First-principles data

Within r2SCAN+rVV10, lithium barium scandium telluride (LiBaScTe3) in Cmcm, No. 63 is found to have a distance to the next valence band of 0.06 eV.

Within r2SCAN+rVV10, KNi(N2HS2)(CN)2 in P21/c, No. 14 is found to have a distance to the next valence band of 0.00 eV.

Within r2SCAN+rVV10, RbSrIrCl6 in P312 is found to have a distance to the next valence band of 0.01 eV.

strontium platinum arsenide (SrPt4As6) in C2/c, No. 15 was studied in r2SCAN meta-GGA, where its distance to the next valence band equals 0.25 eV.

Within r2SCAN+rVV10, Fr2KLaI6 in Fm-3m is found to have a distance to the next valence band of 0.00 eV.

Within r2SCAN meta-GGA, AgRuO4F in C2/m is found to have a distance to the next valence band of 0.44 eV.

Within r2SCAN+rVV10, Ca6As3P in P21/c, No. 14 is found to have a distance to the next valence band of 0.00 eV.

Within r2SCAN+rVV10, Tl4GaBr5 in I4/mmm is found to have a distance to the next valence band of 0.24 eV.

Within r2SCAN meta-GGA, Li2CdSnS4 in Pmn21 is found to have a distance to the next valence band of 0.00 eV.

Within r2SCAN+rVV10, cesium zinc bromide (CsZnBr3) in C2/m, No. 12 is found to have a distance to the next valence band of 0.13 eV.

Th(NO3)2(OH)2·2H2O in C2/c, No. 15 was studied in r2SCAN+rVV10, where its distance to the next valence band equals 0.00 eV.

Within r2SCAN+rVV10, WMo2Se2S4 in P-6m2, No. 187 is found to have a distance to the next valence band of 0.21 eV.

sodium magnesium phosphide (NaMgP) in P4/nmm, No. 129 was studied in r2SCAN meta-GGA, where its distance to the next valence band equals 0.00 eV.

Within r2SCAN meta-GGA, RbNa2B6O10Br in Pnma is found to have a distance to the next valence band of 0.00 eV.

acetonitrile (C2H3N) in Cmc21, No. 36 was studied in r2SCAN+rVV10, where its distance to the next valence band equals 0.02 eV.

Within r2SCAN meta-GGA, RbAgTiF6 in P312 is found to have a distance to the next valence band of 0.00 eV.